Compound; Space group; System; Method; Remark; Result
monoclinic Pt4PdNi3Ge8; Cm, monoclinic; -; r²SCAN+rVV10; -; density of states within about 0.4 eV of the Fermi level 0.282 states/eV per atom
monoclinic HfTaSnSe6; Cm, monoclinic; point defect H_i^×, 27 atoms per supercell; rVV10; -; density of states within about 0.4 eV of the Fermi level 0.239 states/eV per atom
AcFBrI; -; point defect V_Ac^× in a sheet, 36 atoms per supercell; r2SCAN; doubtful; ionization potential 6.72 eV
tetragonal IrZn8(100) slab; I4/mmm, tetragonal; 16.3 Å thick; HSE06; doubtful: it includes the strain energy of another functional's geometry; surface energy 0.92 J/m2
rhombohedral ordered Sn0.25Ge0.75Se0.75Te0.25(11-20) slab; R3m, rhombohedral; 8.1 Å thick; r2SCAN; -; ionization potential 5.03 eV
trigonal Sc3RhIn3Sn2; P31m, trigonal; point defect Rh_In^×, 27 atoms per supercell; LDA; -; density of states within about 0.4 eV of the Fermi level 0.458 states/eV per atom
monoclinic ordered WSe0.5S0.25Te1.25; Cm, monoclinic; -; optPBE-vdW; doubtful: it includes the strain energy of another functional's geometry; energy of mixing from W4Se3Te5 and W4S3Te5 in the Cm structure 1.620 meV/atom
cubic Fe13Ge3; Pm-3m, cubic; point defect Bi_Fe (site 2 of 4), substituted fraction x = 1/26; PBEsol; -; substitution energy 1.81 eV